Computed values

the 180° domain wall on (010) in polar orthorhombic (Pca21) ZrO2, with the tetragonal pattern kept and the polar layers in register, strained across the polar axis by 0% along a and +3% along b | r²SCAN (remark: not checked against measurements) | domain wall energy: 238.6 mJ/m² | coherent domain-wall motion barrier per step, with O kept in its cation tetrahedron: 14.8 mJ/m² | polarization change across the domain wall, O staying in its cation tetrahedron: 92.8 μC/cm2
180° polarization domain wall on the (100) plane of orthorhombic HfO₂ (space group No. 29, Pca2_1), with the tetragonal pattern reversed and the polar layers in register, at +1% biaxial strain across the polar axis | r²SCAN+rVV10 (remark: not checked against measurements) | domain wall energy: 306.9 mJ/m² | collective domain-wall motion barrier (one step, O crossing the cation plane): 25.3 mJ/m² | field that removes the barrier for the whole wall to move at 0 K (with oxygen crossing the cation plane): 2.4 MV/cm | change in polarisation across the wall, with O crossing the cation plane: 138.1 μC/cm2 | expansion normal to the domain wall: -7 pm
w-ZnO with a 180° domain wall on (21-30), stepped IDB* (a kink each 2½ cells), propagating through movement of those kinks, under +5% c-plane biaxial strain | GGA-PBEsol (remark: not checked against measurements) | domain wall energy: 120.7 mJ/m² | domain-wall motion barrier per unit wall area: 35.0 mJ/m² | ΔP between the adjacent domains: 127.5 μC/cm2
w-AlN with a 180° domain wall on (11-20), armchair polarity-inversion boundary at +5% biaxial strain across the c axis | r²SCAN (remark: not checked against measurements) | domain wall energy: 217.7 mJ/m² | domain-wall motion barrier per unit wall area: 175.6 mJ/m² | ΔP between the adjacent domains: 223.0 μC/cm2